Calculated properties

- AgCu2AuSn2 (space group I4mm), (100) surface, 8.2 Å film: PBE+D3(BJ) (remark: doubtful: it includes the strain energy of another functional's geometry) surface formation energy 1.32 J m-2
- rhombohedral InSb$_{3}$Se$_{3}$Te$_{3}$ (space group R3m), Sn replacing Sb (site 2 of 3), x_Sn = 16.7%: PBE+D3(BJ) a-axis length 4.158 Å, lattice parameter c 56.51 Å, avg. dopant–NN distance (6 neighbors) 2.933 Å, volume change per atom -0.730 %
- ZrMoS4 (space group Pmma), sheet, 1 layer: LDA (remark: doubtful: it includes the strain energy of another functional's geometry) formation enthalpy -1.20 eV atom⁻¹
- monoclinic Ta$_{5}$NbN$_{3}$ (space group Cm): r2SCAN+D3(BJ)-ATM density of electronic states g(E) within roughly 0.4 eV on either side of the Fermi level 0.345 states/eV per atom
- orthorhombic Na$_{2}$MnCl$_{4}$ (space group Pbam): PET-OMat-S (machine-learned potential) formation enthalpy -1.67 eV atom⁻¹
- AlVC2 (space group P63mc): HSEsol calculated largest energy gap near the Fermi level 1.192 eV, calculated energy separation between the highest filled and lowest empty states 1.192 eV
- rhombohedral NaMoO$_{2}$ (space group R-3m), (11-20)-oriented surface, 8.5 Å slab: PBEsol average nearest-neighbor distance 2.100 Å, extent of the slab's atomic coordinates along the surface normal 7.848 Å, closest atom–atom distance 1.969 Å
- orthorhombic GaAlAsSb (space group Pmm2), Zn replacing Ga, sublattice concentration 1/8: PBEsol (remark: doubtful) energy of substitution 0.44 eV
- cubic CaHgBi (space group F-43m), Zn replacing Hg, sublattice concentration 1/8: PBEsol density of electronic states g(E) within roughly 0.4 eV on either side of the Fermi level 0.535 states/eV per atom
- rhombohedral Ca$_{2}$N (space group R-3m), (11-20)-oriented surface, 8.9 Å slab: r2SCAN+rVV10 density of electronic states g(E) within roughly 0.2 eV on either side of the Fermi level 0.321 states/eV per atom
- Si7Ge (space group R3): MACE-MPA-0 (machine-learned potential) volume per atom 18.7 Å^3/atom
- hexagonal ZrMoSe$_{4}$ (space group P-6m2), Sb replacing Se (next to 3 Zr), sublattice concentration 1/16: r2SCAN+rVV10 a-axis length 3.463 Å, lattice parameter c 13.34 Å, avg. dopant–NN distance (3 neighbors) 3.033 Å, volume change per atom 0.460 %
- C54 TiGe$_{2}$, (001)-oriented surface, 11.0 Å slab: PBEsol work function Φ 4.18 eV
- trigonal In$_{2}$GaTe$_{3}$ (space group P-3m1), neutral H interstitial, supercell size: 24 atoms, reference: pure elements: r²SCAN formation energy 0.61 eV
- hexagonal MoSSe (space group P-6m2): PBE+D3(BJ) a-axis length 3.211 Å, lattice parameter c 24.82 Å
- tetragonal FePtGa$_{2}$ (space group P4/mmm): SevenNet-0 (machine-learned potential) volume per atom 13.8 Å^3/atom
- monoclinic KSbSe$_{2}$ (space group P2/c), (001)-oriented surface, 12.5 Å slab: PBEsol (remark: doubtful: it includes the strain energy of another functional's geometry) surface formation energy 0.18 J m-2
- rhombohedral PtCuAl$_{4}$ (space group R-3m): r²SCAN a-axis length 4.112 Å, lattice parameter c 20.25 Å, ρ 6.158 g/cm3, average nearest-neighbor distance 2.499 Å, closest atom–atom distance 2.479 Å
- monoclinic ordered W$_{0.5}$Mo$_{0.5}$S$_{2}$ (space group C2/m), 2D sheet, N = 2 layers: PBE+D3(BJ) VBM depth below vacuum 5.37 eV
- monoclinic TiWNi$_{4}$ (space group C2/m), (100)-oriented surface, 3.9 Å slab: PBE density of electronic states g(E) within roughly 0.2 eV on either side of the Fermi level 1.371 states/eV per atom
- trigonal Na$_{2}$PtC$_{2}$ (space group P-3m1), (11-20)-oriented surface, 9.1 Å slab: HSE06@PBE EA 3.24 eV
- PdNi$_{3}$, thin (110)-oriented layer, approximately 8 Å thick, {111} in cubic notation, with gold replacing the outermost palladium: PBE magnetic moment 0.53 μB/atom
- rhombohedral ordered InSe$_{0.5}$S$_{0.5}$ (space group R3m), 2D sheet, N = 2 layers: HSE06@PBE (remark: doubtful) EA 4.65 eV
- LiBO2 (space group I-42d), (110) surface, 7.4 Å film: PW91 (remark: doubtful: it includes the strain energy of another functional's geometry) surface formation energy 0.69 J m-2
- geikielite (MgTiO3) (space group R-3), Al substituting for Mg, 1 in 8: PBEsol total spin moment per cell 0.999 μB, maximum atom-resolved spin moment 0.131 μB
- Al2Cl5F, sheet: PW91 largest normal-mode wavenumber at the simulation cell's Brillouin-zone center 531.8 cm-1
- orthorhombic Fe$_{3}$Co$_{2}$Ir$_{2}$In (space group Pmmm): r²SCAN density of electronic states g(E) within roughly 0.4 eV on either side of the Fermi level 0.415 states/eV per atom, spin polarisation near the Fermi level -23.54 %, maximum atom-resolved spin moment 3.251 μB
- GaAl2P3 (space group P1), Ge substituting for Al (site 2 of 4), 1 in 8: PW91 (remark: doubtful: it includes the strain energy of another functional's geometry) energy of substitution 1.88 eV
- In2Sn2O6IBr (space group Fmmm): PBE volume per atom 17.6 Å^3/atom
- monoclinic Ga$_{2}$BP$_{3}$ (space group Pm): HSE06@PBE calculated energy gap 1.48 eV
- Zr2InC MAX phase (space group P63/mmc), (11-20) surface, 6.7 Å film: r2SCAN+rVV10 calculated energy gap 0.00 eV
- cubic Fe$_{4}$AlGaO$_{8}$ (space group F-43m): rSCAN density of electronic states g(E) within roughly 0.4 eV on either side of the Fermi level 0.349 states/eV per atom, spin polarisation near the Fermi level -100 %, maximum atom-resolved spin moment 3.918 μB